First-principles data

| Crystal | Case | Functional | Remark | Thermodynamic charge-state transition energy (+2/+1) measured from the valence band top of amorphous InGaZnO4 [eV] |
|---|---|---|---|---|
| C_i point defect near the interface of a-SiO2 on a-InGaZnO4 | 1.4 Å into the amorphous InGaZnO4 from interface 2, bonded to 1 Ga + 2 O at charge +2, bonded to 2 O + 1 Zn at charge 0 | HISS | one site in one model; one charge is only metastable; the glass itself may hold the carrier; includes a wider rearrangement of the stack; not converged with the cell's size; the same calculation in HSE06 missed its lab check | 3.80 |